First-principles data

Mg2SeTe in R-3m by PBEsol+D3(BJ)+SOC (remark: doubtful: it includes the strain energy of another functional's geometry) => ΔE_f -1.02 eV atom⁻¹